Computed values

RPBE//rev-vdW-DF2 predicts that H2* → 2 H* on dmpd-precovered Ru(10-15) (1.8 dmpd nm⁻²) (1.69 nm² cell, dmpd: 2,4-dimethylpentadienyl) (remark: not checked against measurements; an adsorbed state may be short-lived; it may split as it lands) has a reaction energy with each species adsorbed separately of -0.85 eV.
rev-vdW-DF2 on r2SCAN+rVV10 geometries predicts that the reaction Sn-O + H2 → Sn-H + H-O of one molecule with one Sn-O bond in amorphous SnO2 (at one typical bond) (remark: the same calculation in r2SCAN+rVV10 missed its lab check on reaction energies; a learned potential made the glass; the search is unsure in glasses with a metal; reducing the cations instead may be far more favourable; many such bonds gave no path; the attacked bond doesn't fully break) has a reaction energy relative to the gas-phase molecule and the pristine glass (negative = exothermic) of 1.04 eV.
r2SCAN+rVV10 predicts that the reaction Si-N + CH3OH → Si-OCH3 + H-N of one molecule with one Si-N bond in amorphous SiOCN with 11% H (modelled as Si40O40N18C10H14) (mean over 3 typical bonds) (remark: this method missed its lab check on reaction energies; the glass is a bond-switching model; at some sites the attacked bond doesn't fully break) has a reaction energy relative to the gas-phase molecule and the pristine glass (negative = exothermic) of 1.16 eV.
r2SCAN+rVV10//rev-vdW-DF2 gives the reaction SiH3Cl* → SiH3* + Cl* on Si-terminated TaSi2(10-12) precovered with 3.9 N(CH3)2 per nm² (1.53 nm² cell) (remark: not checked against measurements; a pose with a barely broken bond is lower; an adsorbed state may be short-lived; the surface itself rearranges; the layer rearranges into a higher form than its reference, and a lower one may exist) a reaction energy with each species adsorbed separately of -0.68 eV.
rev-vdW-DF2//r2SCAN+rVV10 gives the etch step (*Ge)2(*SiH)Ge• + SF4(g) → (*Ge)2(*SiH)GeF + SF3(g) (the dangling bond taking F from SF4) on Si0.5Ge0.5(100)-(2×1), with one H on each dimer atom (1.22 nm² cell) (remark: not checked against measurements; a structure isn't fully relaxed; one random arrangement of the alloy) an overall reaction energy (isolated reactants to isolated products) of -0.79 eV and an E_des of the gaseous product of 0.50 eV.
r2SCAN+rVV10//rev-vdW-DF2 predicts that the Si2H6* → 2SiH3* step on Si-terminated NbSi2(10-12) + 13.7 Si/nm² (surface cell area 1.53 nm²) (remark: not checked against measurements; the layer has a lower arrangement that the search missed) has a reaction energy with each species adsorbed separately of -1.22 eV.
optB88-vdW//rev-vdW-DF2 gives the cleavage of CH3CHCHC(CH3)O* into CH3CCHC(CH3)O* and H* on Al/Cu-terminated η2-CuAl(001) (setting with b shortest and a longest) (remark: not checked against measurements) a reaction energy with each species adsorbed separately of 0.86 eV.
RPBE//r2SCAN+rVV10 predicts that the reaction SiH3(g) + H* → SiH4(g) (abstraction by a radical) at a surface Si atom that is rebonded to a step on H-terminated Si(001)-(2×1) stepped surface whose SB step edges are rebonded (4.73 nm² surface cell) (remark: not checked against measurements) has a reaction energy ΔE, separated reactants → separated products of -0.52 eV, a ΔE_rxn from the separated reactants to the adsorbed products, prior to desorption of -0.36 eV and a ΔE_des of the gaseous product of -0.17 eV.
rev-vdW-DF2//r2SCAN+rVV10 gives the reaction O-H* + AlMe2Cl → O-AlMeCl* + CH4 (first ligand exchange) on OH-terminated amorphous HfO2 (6.7 OH nm⁻²) (1.19 nm² supercell) (remark: not checked against measurements; one patch of a glass that a learned potential made) an energy of the separated products relative to the separated reactants for the best site identified of -3.15 eV.
RPBE//rev-vdW-DF2 gives the reaction Si2H6* → SiH3SiH2* + H* on Ni-terminated δ-Ni2Si(100) (axes b < a < c) precovered with 5.7 Cl per nm² (1.05 nm² cell) (remark: not checked against measurements; the layer rearranges into a higher form than its reference, and a lower one may exist; it may split as it lands; an adsorbate has partly split) a reaction energy with each species adsorbed separately of 0.04 eV.
optB88-vdW//rev-vdW-DF2 gives the reaction Mo(N(CH3)2)2* → Mo(CH3NCH2)(N(CH3)2)* + H* on Si-terminated Mo5Si3(110) (remark: this method puts whole depositions too far uphill) a reaction energy with each species adsorbed separately of -0.49 eV.
rev-vdW-DF2//r2SCAN+rVV10 predicts that the etch step F2(g) → F (on 1 As) + F (on 1 Ga) (F2 breaking its F-F bond) on clean GaAs(110) surface (1.35 nm² surface cell) (remark: not checked against measurements) has an energy change on forming the product from the separated reactants of -5.95 eV.
rev-vdW-DF2 gives the bond-breaking step CH2CCH* → CH2C* + CH* on the Mo/Si-terminated (110) slab of tetragonal MoSi2 (remark: not checked against measurements) a reaction energy with each species adsorbed separately of -0.84 eV.
rev-vdW-DF2 on r2SCAN+rVV10 geometries predicts that the reaction Si-O + H2 → Si-H + H-O of one molecule with one Si-O bond in low-density a-SiO2 (breaking one 1.63 Å bond, chosen for its low saddle-point energy, between an attacked Si with 4 O ligands and a leaving O linking 2 Si at an angle of 125°) (remark: the same calculation in r2SCAN+rVV10 missed its lab check on reaction energies; the glass is a bond-switching model) has a reaction energy relative to the gas-phase molecule and the pristine glass (negative = exothermic) of 0.83 eV.
optB88-vdW//rev-vdW-DF2 gives the step H2O* + Cl* → HCl* + OH* on Rh(211) with a preadsorbed Cl coverage of 5.6 nm⁻² (surface cell area 1.07 nm²) (remark: not checked against measurements) a reaction energy with each species adsorbed separately of 0.91 eV.
r2SCAN+rVV10//rev-vdW-DF2 gives the reaction CH2NH2* → CH2* + NH2* on Pt(111) (remark: not checked against measurements) a reaction energy with each species adsorbed separately of 0.47 eV.